Simulation summary

At the DFT (r2SCAN) level, 2H-NbLiSe2 shows a mean atomic volume of 18.2 Å³ per atom.

According to hybrid DFT (HSE06), TlSe-type InKS2 has a theoretical smallest direct band-gap energy Eg,dir of 3.29 eV, a crystal density of 3.47 g/cm^3 and an E_hull (compound itself excluded from the hull) of 38 meV/atom.

According to DFT (r2SCAN), Al2NiLi2O5 in No. 8 has a mean atomic volume of 8.1 Å³ per atom.

At the hybrid DFT (HSE06) level, GdCl3 in No. 194 shows a theoretical smallest direct band-gap energy Eg,dir of 4.60 eV.